Au2RhNi (space group P4mm, #99); DFT (r2SCAN); DOS at the Fermi level 0.62 per eV per atom
La2AgSn2 (space group C2/m); DFT (r2SCAN); DOS at the Fermi level 0.36 per eV per atom
Ir3Ni5 (space group P4/mmm, #123); DFT (r2SCAN); DOS at the Fermi level 1.21 per eV per atom
Co6Fe5Ti (space group Cmmm, #65); DFT (r2SCAN); DOS at the Fermi level 0.42 per eV per atom
ZnMo2Hf3 (space group Cmmm, #65); DFT (r2SCAN); DOS at the Fermi level 0.83 per eV per atom
GaPt2Y (space group P63/mmc, #194); DFT (r2SCAN); DOS at the Fermi level 0.49 per eV per atom
Y3ScCu2 (space group Pmc21); DFT (r2SCAN); DOS at the Fermi level 0.71 per eV per atom
AlAu4Ag2Ca (space group R-3m, #166); DFT (r2SCAN); DOS at the Fermi level 0.22 per eV per atom
RhY6S4 (space group Cmcm, #63); DFT (r2SCAN); DOS at the Fermi level 0.43 per eV per atom
InVSc2N (space group P4/mmm, #123); DFT (r2SCAN); DOS at the Fermi level 0.37 per eV per atom
Co4TiGe6 (space group I-42m, #121); DFT (r2SCAN); DOS at the Fermi level 0.49 per eV per atom
VMnS3 (space group P21/m, #11); DFT (r2SCAN); DOS at the Fermi level 0.34 per eV per atom
Bi2RhMg8 (space group C2/m, #12); DFT (r2SCAN); DOS at the Fermi level 0.29 per eV per atom
NiYSrO4 (space group I4mm, #107); r2SCAN+U; DOS at the Fermi level 0.12 per eV per atom
CoSc3Ge3 (space group C2/m, #12); DFT (r2SCAN); DOS at the Fermi level 0.43 per eV per atom
Pt3BaGe3 (space group Pm-3n, #223); DFT (r2SCAN); DOS at the Fermi level 0.48 per eV per atom
Bi2Rh2La (space group P21/m, #11); DFT (r2SCAN); DOS at the Fermi level 0.64 per eV per atom
TaSc8 (space group I4/mmm, #139); DFT (r2SCAN); DOS at the Fermi level 1.14 per eV per atom
La2Pd2SbAs (space group P-6m2); DFT (r2SCAN); DOS at the Fermi level 0.20 per eV per atom
OsMgPbO6 (space group P312, #149); DFT (r2SCAN); DOS at the Fermi level 0.065 per eV per atom
Sc2ZnGa3 (space group Fmmm); DFT (r2SCAN); DOS at the Fermi level 0.44 per eV per atom
GaFe8Ge2 (space group Immm, #71); DFT (r2SCAN); DOS at the Fermi level 0.50 per eV per atom
AgPd4Ca2As3 (space group P-4m2, #115); DFT (r2SCAN); DOS at the Fermi level 0.51 per eV per atom
IrMnTiHf (space group F-43m, #216); DFT (r2SCAN); DOS at the Fermi level 0.17 per eV per atom
SnRhTm (space group P-62m, #189); DFT (r2SCAN); DOS at the Fermi level 0.53 per eV per atom
RhPtO4 (space group I41md, #109); DFT (r2SCAN); DOS at the Fermi level 0.37 per eV per atom
Zr3Cu3Al2 (space group P63/mcm); DFT (r2SCAN); DOS at the Fermi level 0.72 per eV per atom
PtZr6Sb2 (space group P-62m, #189); DFT (r2SCAN); DOS at the Fermi level 0.65 per eV per atom
Sc6AuC4 (space group Cmcm); DFT (r2SCAN); DOS at the Fermi level 0.29 per eV per atom
NbCo2Pd (space group P4/mmm); DFT (r2SCAN); DOS at the Fermi level 0.30 per eV per atom
Ca2Cu4GaSi3 (space group P-4m2); DFT (r2SCAN); DOS at the Fermi level 0.36 per eV per atom
In4SbAs3 (space group P-43m, #215); r2SCAN+rVV10; DOS at the Fermi level 0.002 per eV per atom